Calculated properties

Crystal & Space group & Case & Functional & Remark & net spin magnetic moment per cell [μB] & Largest atomic spin magnetic moment [μB] \\
\hline
zirconium monotelluride (ZrTe) & - & neutral tellurium vacancy defect in a sheet, periodic cell with 36 atoms & PBEsol & doubtful & 0.486 & 0.044 \\
silica (SiO$_2$) & Ibam & hydrogen at the oxygen position (site 1 of 2), 1-in-36 replacement & PBEsol+D3(BJ) & - & 1 & 0.268 \\
Y$_6$UO$_{12}$ & R$\bar{3}$ & neutral lithium interstitial defect, periodic cell with 38 atoms & GAM & - & 1 & 0.598 \\
Be2SSe & P-4m2 & P substituting for S, 1 in 16 & r2SCAN+D4 & - & 1 & 0.292 \\
GeTi$_3$O$_8$ & P2/m & hydrogen at the oxygen position (site 1 of 4), H doping level: 6.25% & r²SCAN & doubtful & 0.499 & 0.296 \\
NbW2ReSe8 & Imm2 & neutral Re-on-Se antisite (site 1 of 4), 24-atom cell & vdW-DF-cx & - & 3 & 2.142 \\
zincblende zinc telluride & - & hafnium at the zinc position, Hf doping level: 25% & WC & doubtful: the moment doesn't fit the electron count, so bands are partly filled on this k-mesh & 1.032 & 0.367 \\
KLaTi$_2$O$_6$ & Imm2 & neutral lanthanum vacancy defect, periodic cell with 40 atoms & PBEsol & - & 3 & 0.185 \\
Ba$_2$TiSnO$_6$ & Amm2 & neutral copper interstitial defect, periodic cell with 30 atoms & Hartree-Fock & doubtful & 1 & 0.789 \\
Ba4B2N4O & Cmce & Ge substituting for B, 1 in 8 & r2SCAN+rVV10 & - & 1 & 0.240 \\
Ag2CdSiSSe3 & Cm & Sb substituting for Cd, 1 in 4 & LDA & doubtful & 0.216 & 0.132 \\
LiYW2O8 & P2/c & Pb substituting for Li, 1 in 4 & LDA & doubtful: the moment doesn't fit the electron count, so bands are partly filled on this k-mesh & 0.833 & 0.184 \\
Cs$_2$ZrCl$_4$Br$_2$ & C2/m & neutral bromine vacancy defect, periodic cell with 36 atoms & vdW-DF-C09 & - & 0.999 & 0.567 \\
Mg$_2$SnSiP$_4$ & I$\bar{4}$ & bismuth at the tin position, 1-in-8 replacement & PBEsol & doubtful: the moment doesn't fit the electron count, so bands are partly filled on this k-mesh & 0.750 & 0.073 \\
zincblende gallium nitride & - & chromium at the gallium position, Cr doping level: 3.7% & HSE06 & - & 3 & 2.778 \\
ZrSiO4 & I41/amd & Be substituting for Si, 1 in 8 & r²SCAN & - & 2 & 0.339 \\